DFT results

| compound | symmetry | system | functional | result |
|---|---|---|---|---|
| Sb1 Sc1 Se1 Te2 | No. 8 | 2D sheet, 1 monolayer | PBE+D3(BJ) | conduction band minimum below the vacuum level 4.54 eV |
| TiCd | P4/nmm | (100) surface, 8.6 Å film | DFT (r2SCAN) | mean density of states in a window of roughly ±0.2 eV centred on E<sub>F</sub> 0.949 states/eV per atom |
| Ca1 Cl1 H1 (11-20) | No. 194 | 7.7-Å-thick slab | HSE06@PBE | theoretical E<sub>g</sub> 4.68 eV |
| parascandolaite (KMgF<sub>3</sub>) | - | magnesium-site copper (CuMg), 1/7 substitution | PET-OMat-S (machine-learned potential) | substitutional energy 6.30 eV |
| Al1 O3 Y1 (11-20) | No. 167 | 7.9-Å-thick slab | HSE06@PBE | ionisation energy 7.74 eV |
| TiRuO4 | Cmmm | - | DFT (LDA) | theoretical E<sub>g</sub> 0.00 eV |
| Mg1 O6 V2 | No. 38 | neutral oxygen-site vacancy (v<sub>O</sub>) (2-fold site), 36 atoms per supercell | DFT (PBEsol) | largest atomic shift in the host crystal 0.485 angstrom |
| ordered In<sub>0.25</sub>Ga<sub>0.5</sub>Al<sub>0.25</sub>Sb | No. 25 | antimony-site germanium (GeSb) (next to 2 Ga and 2 In), doped with 6.25% germanium | DFT (r2SCAN) | unit-cell parameter a 4.397 angstrom; length of lattice vector b 4.371 angstrom; unit-cell edge length c 12.52 angstrom; average distance from the dopant site to its 4 nearest neighbors 2.556 angstrom; relative change in mean atomic volume -1.387 % |